{"formula": "Ba2SrCa3Te6", "sg": "C2/m", "xc": "r²SCAN+rVV10", "mean Bader charge (Ba) [e]": 1.39, "mean Bader charge (Sr) [e]": 1.49, "mean Bader charge (Ca) [e]": 1.49, "mean Bader charge (Te) [e]": -1.45}
{"formula": "Sr2MgAsP", "sg": "Cmc21", "xc": "r²SCAN+rVV10", "elastic constant (C44) [GPa]": 28.8, "elastic constant (C55) [GPa]": 38.0, "elastic constant (C66) [GPa]": 34.6}